Computed values

At the DFT-HSE06 level, GaCu₄La (Cmmm) (remark: doubtful: it includes the strain energy of another functional's geometry) shows an E_f of -0.3 eV atom⁻¹.
At the DFT (LDA) level, Ni₃WTi₄ (P4/mmm) shows an E_f of -0.3 eV atom⁻¹.
According to SG4, ordered Cd₀.₅Mg₀.₅Se (Pmc2₁) has an E_f of -0.8 eV atom⁻¹.
According to DFT-HSE06, vacancy-ordered double perovskite cesium titanium bromide has an E_f of -1.7 eV atom⁻¹. Experiment gives it a formation enthalpy of -1553 kJ/mol.
According to DFT (LDA), VNbC (P2₁/m) has an E_f of -0.5 eV atom⁻¹.
At the RPA@r²SCAN level, AgPtHf₄ (P4/mmm) shows an E_f of -0.4 eV atom⁻¹.
According to DFT-PBEsol, In₂PbS₂Te₂ (R3m) (remark: doubtful: it includes the strain energy of another functional's geometry) has an E_f of -0.3 eV atom⁻¹.
According to DFT-PBEsol, BiBa (C2/m) has an E_f of -0.9 eV atom⁻¹.
At the r²SCAN+SOC level, RbLaTl2Br6 (R3) (remark: doubtful: it includes the strain energy of another functional's geometry) shows an E_f of -1.8 eV atom⁻¹.
According to DFT (LDA), GaB3As3Sb (P3m1) has an E_f of 0.2 eV atom⁻¹.
According to DFT-HSE06, Ag₂CaBaAsP (C2/m) has an E_f of -0.9 eV atom⁻¹.
According to rSCAN, Ti3CN2 (P-3m1) (remark: doubtful: it includes the strain energy of another functional's geometry) has an E_f of -1.7 eV atom⁻¹.
According to LAK, Ga₂InAsSb₂ (Cm) (remark: doubtful: it includes the strain energy of another functional's geometry) has an E_f of -0.3 eV atom⁻¹.
According to rev-vdW-DF2, Bi₃Al₃CdZn₂Te₃ (Cm) (remark: doubtful: it includes the strain energy of another functional's geometry) has an E_f of -0.2 eV atom⁻¹.
At the LAK level, AlTi₃B (Pm-3m) shows an E_f of -0.4 eV atom⁻¹.
At the DFT-HSE06 level, CoFeMn₂Ba₂P₄ (C222) (remark: doubtful: a missing or small moment may come from starting with too little spin, or none) shows an E_f of -0.3 eV atom⁻¹.
According to DFT (LDA), Al₃AuAg₂Zr₃ (P-62m) has an E_f of -0.4 eV atom⁻¹.
According to RPA@r²SCAN, CoW₂Ta₃ (P4/mmm) has an E_f of -0.1 eV atom⁻¹.
At the DFT-r2SCAN level, ZnCa₃N₂O (P4/mmm) shows an E_f of -1.5 eV atom⁻¹.
At the DFT-PBEsol level, PbB₂ZrSO₅ (P1) shows an E_f of -2.2 eV atom⁻¹.
At the DFT-HSE06 level, Ge4Si (C2/m) (remark: doubtful: it includes the strain energy of another functional's geometry) shows an E_f of 0.0 eV atom⁻¹.
At the AM05 level, InAg₃ (I4/mmm) shows an E_f of -0.1 eV atom⁻¹.
According to DFT-HSE06, SnPt₂TiSr (I-4m2) has an E_f of -0.8 eV atom⁻¹.
According to DFT-r2SCAN, Pb₂CdSe₃ (P-3m1) has an E_f of -0.7 eV atom⁻¹.